Calculated properties

Hf2Ti3Ni2Os3 in Pmma, (001) surface by learned potential, on a structure that it relaxed and DFT didn't -> ΔE_H* (MLFF energy and relaxation, not DFT-relaxed) -0.81 eV